DFT results

[r²SCAN] In5ON4 (#164), (0001) facet: WF = 4.24 eV
[r²SCAN with the coupling to phonons] Ra8Hg4Sn3Bi (Pm-3m): r2SCAN Sommerfeld coefficient = 21.25 mJ/(mol K²)
[r²SCAN] MgZnO2 (magnesium zinc oxide) (#129): formation enthalpy = -2.25 eV/atom
[DD-RSH-CAM with spin-orbit coupling] GeSi2 (#119): computed DD-RSH-CAM E_g(min. direct) − E_g(fundamental) = 0.08 eV
[r²SCAN] Ni8LaSr2CsP8 (#129): charge-current spin polarization P_j (majority spin positive) = 0.00 %, minimum plasma frequency over all directions = 0.27 eV, largest plasma energy ħω_p along any direction = 5.05 eV, ρλ figure of merit = 14.1 10⁻¹⁶ Ω m², ρ_0λ along the optimal transport axis = 9.4 10⁻¹⁶ Ω m², RMS Fermi velocity v_F,rms = 4.69 10⁵ m/s
[HSE06] B8 MgTe: computed band gap = 1.50 eV [experiment: MgTe (zincblende, F-43m): band gap 3.4 eV (direct, low temperature)]
[r²SCAN] Ba4Bi3SnO12 (barium bismuth tin oxide) (#229): ρ = 7.70 g/cc, ΔE vs. competing phases = 27 meV/atom, cohesive energy of the solid = 4.70 eV/atom, DOS(E_F) = 0.12 per eV per atom
[Meep, on PBEsol] TaWB (Ima2), gap: HSE06, wavelength: 365, period: 100, width: 30, height: 150: extinction ratio of the wire-grid polariser at a wavelength of 365 nm = 41.4 dB, transmittance of the wire-grid polariser at a wavelength of 365 nm = 63 %
[strained cells' stresses (r²SCAN)] Zn2In3GaO8 (zinc indium gallium oxide) (#166), temperature: 300, bands: hse06, carriers: electrons, doping: 19: longitudinal modulus used as AMSET input = 254 GPa
[the Boltzmann equation for a metal (r²SCAN, scaled by Ziman's formula, with PBEsol's spin-orbit correction)] PbHf2C MAX phase, spin-orbit: if heavy: electrical resistivity due to phonon scattering at 77 K in the Ziman approximation, using r2SCAN with any correction for spin-orbit interaction = 3.52 μΩ cm
[G0W0 from r²SCAN, with spin-orbit coupling where it matters, at 300 K] chalcopyrite CdSiSb2, start: r²SCAN, carriers: holes: G0W0 hole density-of-states effective mass = 0.22 mₑ
[at 0 K, r²SCAN] SnSiSe4 (#82): maximum clamped Pockels coefficient r^S = 8.15 pm/V, largest clamped electro-optic figure of merit n³r/ε with ε along the field = 14.11 pm/V, constant-strain EO figure of merit n³r in the most favorable direction = 125.0 pm/V